Simulation summary

cubic Mo [Im-3m], Cl_{i} defect, additional low-lying site, Cl in 6-fold Mo coordination, offset by 1.58 Å from the nearest unrelaxed Mo position by r²SCAN (remark: not checked against measurements) -> ΔE without ZPE vs. the lowest-energy r2SCAN site (Cl next to 4 Mo) 0.13 eV
glassy In2O3, O atom (bonded to 3 In; 2.52 Å from the defect) at interstitial H (charge -1; as a hydroxyl; nearest metals In at 2.2 Å, In at 2.4 Å, In at 2.5 Å, In at 3.0 Å and In at 3.4 Å) by HSE06 on r2SCAN geometries (remark: such values missed their lab check; a learned potential made the glass; it may ionize in a larger cell; metals trap two of the electrons, and in HSE06 such forms are almost never as stable as charge +1) -> C_Q(¹⁷O) 4.47 MHz
loss of one O atom from adsorbed RuO(CH2CHCHCH2) to the Ru(10-11) surface, leaving Ru(CH2CHCHCH2)* and O* by harmonic transition-state theory on RPBE//rev-vdW-DF2 -> log₁₀ of the forward rate constant k_f (s⁻¹) at 200 °C 10.5, log₁₀ of the forward rate constant k_f (s⁻¹) at 300 °C 11.0, log₁₀ of the forward rate constant k_f (s⁻¹) at 400 °C 11.3, log10 k_b (s⁻¹ per site, unit coverages) at 300 °C 8.3
Ni(PF3) adsorbed on Al/Ni-terminated NiAl(110) by rev-vdW-DF2 -> shortest Ni(adsorbate)–Ni(surface) bond length 2.30 Å, shortest adsorbate-to-substrate Ni–Al bond distance 2.50 Å, Ni–P bond length in the adsorbate 2.06 Å, d_max(F-P) within the adsorbate 1.59 Å